Calculated properties

Task: estimate the DFT (r2SCAN) result for Hf₃Mn₂In (P4/mmm).
Answer: EFG V_zz (Mn) 3.05 ×10²¹ V/m², EFG asymmetry parameter η at the Mn site 0.00, Mn quadrupolar coupling magnitude 24.3 MHz, highest pure quadrupole resonance frequency of manganese 7.29 MHz, EFG V_zz (In) -1.77 ×10²¹ V/m² and EFG asymmetry parameter η at the In site 0.00

Q: What does r2SCAN+rVV10 give for C₄H₈N₁₀O₄ (P2₁/c)?
A: The E_hull is 210 meV/atom, the energy of cohesion is 4.52 eV/atom and the volumetric mass density is 1.79 g/cm3.